[r2SCAN meta-GGA] LuAsSe₂Te₂ (P-6m2), constrained to the ScAsSe₂Te₂ lattice (remark: doubtful): electronic DOS in a window of about ±0.2 eV centered on the Fermi energy = 0.685 states/eV per atom